Computed values

Task: estimate the HSE06 on r2SCAN geometries result for an O atom (bonded to 4 Zn; 2.65 Å from the defect) at interstitial H (charge -1; as H on metal; nearest metals Zn at 1.9 Å, In at 1.9 Å, Zn at 2.2 Å, Zn at 2.5 Å and Zn at 3.2 Å) in amorphous InGaZnO_x (In/Ga/Zn molar ratio 1/1/4) (remark: such values missed their lab check; a learned potential made the glass; usually not the lowest form at this charge; includes a lasting rearrangement of the glass).
Answer: quadrupole coupling C_Q of ¹⁷O 1.55 MHz

Task: estimate the HSE06 on r2SCAN geometries result for an O atom (bonded to 2 In and 2 Zn; 3.07 Å from the defect) at an O vacancy holding one H (charge -1; as H on metal; the missing O was bonded to 1 Ga and 3 Zn; nearest metals Zn at 1.7 Å, Ga at 2.1 Å, Zn at 2.5 Å, Zn at 2.8 Å and In at 2.8 Å) in amorphous In-Ga-Zn oxide (In:Ga:Zn = 2:1:2) (remark: such values missed their lab check; a learned potential made the glass; it may ionize in a larger cell; metals trap two of the electrons, and in HSE06 such forms are almost never as stable as charge +1).
Answer: quadrupole coupling C_Q of ¹⁷O 3.83 MHz

Q: What does LAK on r2SCAN geometries give for an O atom (bonded to 4 Zn; 3.64 Å from the defect) at interstitial H (charge -1; as H on metal; nearest metals Zn at 1.7 Å, Zn at 1.8 Å, Zn at 2.2 Å, Zn at 2.7 Å and Zn at 2.7 Å) in amorphous In-Zn-O with In:Zn = 1:5 (remark: such values missed their lab check; a learned potential made the glass; usually not the lowest form at this charge; the sign means little, as η is near 1)?
A: The quadrupole coupling C_Q of ¹⁷O is 2.13 MHz.

Q: What does r2SCAN with semicore states give for an O atom (bonded to 3 Ga at 1.81 to 1.93 Å) in amorphous Ga-Zn-O with Ga:Zn = 5:1 (pristine, quenched model 5) (remark: such values missed their lab check; a learned potential made the glass)?
A: The quadrupole coupling C_Q of ¹⁷O is 5.56 MHz.

Q: What does HSE06 on r2SCAN geometries give for an O atom (bonded to 1 Ga and 2 Zn; 3.50 Å from the defect) at interstitial H (charge -1; as H on metal; nearest metals Ga at 1.6 Å, Ga at 2.4 Å, Zn at 3.0 Å, Zn at 3.2 Å and Zn at 3.3 Å) in amorphous Ga-Zn-O with Ga:Zn = 1:2 (remark: such values missed their lab check; a learned potential made the glass; usually not the lowest form at this charge; includes a lasting rearrangement of the glass; the sign means little, as η is near 1)?
A: The quadrupole coupling C_Q of ¹⁷O is -4.35 MHz.

Q: What does DFT-r2SCAN give for an O atom (bonded to 1 In, 1 Ga and 2 Zn; 3.01 Å from the defect) at an O vacancy with one H 4.0 Å away (charge -1; as H on metal; the missing O was bonded to 2 In and 2 Zn; the metals nearest to the vacant site are In at 1.3 Å, In at 1.7 Å, In at 2.8 Å, Zn at 3.8 Å and Ga at 3.8 Å) in amorphous InGaZnO_x (In/Ga/Zn molar ratio 3/1/2) (remark: such values missed their lab check; a learned potential made the glass; metals trap two of the electrons, and in HSE06 such forms are almost never as stable as charge +1)?
A: The quadrupole coupling C_Q of ¹⁷O is -2.72 MHz and the field-gradient asymmetry η is 0.45.

Q: What does LAK on r2SCAN geometries give for an O atom (bonded to 1 In and 3 Zn; 3.15 Å from the defect) at an O vacancy (charge 0; the missing O was bonded to 2 In and 1 Zn; nearest metals Zn at 1.6 Å, In at 1.7 Å, In at 1.8 Å, In at 3.3 Å and Zn at 3.6 Å) in amorphous In-Zn oxide (In:Zn = 1:2) (remark: such values missed their lab check; a learned potential made the glass)?
A: The quadrupole coupling C_Q of ¹⁷O is 2.15 MHz.

Q: What does HSE06 on r2SCAN geometries give for an O atom (bonded to 2 Ga and 1 Zn; 3.11 Å from the defect) at interstitial H (charge +1; as a hydroxyl; nearest metals Ga at 2.4 Å, In at 2.5 Å, Ga at 2.5 Å, Ga at 2.8 Å and Ga at 3.0 Å) in amorphous In-Ga-Zn oxide (In:Ga:Zn = 2:3:1) (remark: such values missed their lab check; a learned potential made the glass; includes a lasting rearrangement of the glass)?
A: The quadrupole coupling C_Q of ¹⁷O is 4.04 MHz.